Mg3N14Na3NbZr7 (R3) by PBEsol -> shear modulus 124 GPa, Young's modulus 300 GPa
BeF6Mn (Imm2) by r2SCAN+U -> formation energy -2.83 eV per atom
LaYCo2C2 (P-4m2) by r²SCAN -> largest atomic moment 1.29 μB, magnetisation 0.00 T, size of the spin polarisation at Fermi level 0.00 %, lead of parallel spins over the best other order -75 meV per magnetic atom
Cd2Na2OTe2 (P-1), nonmagnetic calculation by r²SCAN -> volume 26.1 Å³ per atom
HgIn3LiSb4 (P-43m) by r2SCAN+rVV10 -> volume 31.4 Å³ per atom
Ag4S3Zn (P2_1) by r2SCAN+rVV10 -> density 6.59 g/cm³, energy above competing phases 45 meV/atom, cohesive energy 3.23 eV/atom
As4InLaMg3 (P6_3mc) by r2SCAN+rVV10 -> formation energy -0.89 eV per atom
ZnFeIn2Ga2O7N (Cm) by r2SCAN+U -> bulk modulus 170 GPa
BeN4WZn2 (I-4) by r²SCAN -> bulk modulus 174 GPa
Cr3NiSi4 (10-11) surface (R3) by r²SCAN -> surface energy 1.69 J/m²
MgSnTe4Tl2 (P4/nbm) by r2SCAN+rVV10 -> computed band gap 0.13 eV
KBaFe3O6 (P21) by r2SCAN+U -> magnetic moment 0.00 μB per atom
La3O12V4 (I4/mmm), double counting: following, bands: pbesol, kelvin: 600 by PBEsol+DMFT at 600 K -> magnetic ions' share of the states at the poorer edge of the gap by DMFT, taken as 0 if there is no gap or a wide band sets it 0.00 %
CoTiW2S6 (P-62m) by r2SCAN+rVV10 -> density 6.44 g/cm³, energy above competing phases 167 meV/atom, cohesive energy 5.38 eV/atom, states at Fermi level 0.27 per eV per atom
CoFeGe2 (R-3m) by r²SCAN (remark: the magnetic order is undecided) -> largest atomic moment 3.09 μB, magnetisation 0.76 T, size of the spin polarisation at Fermi level 27 %, lead of parallel spins over the best other order 0.0 meV per magnetic atom
AgPtSe2 (C2/m) by r2SCAN+rVV10 -> volume 20.3 Å³ per atom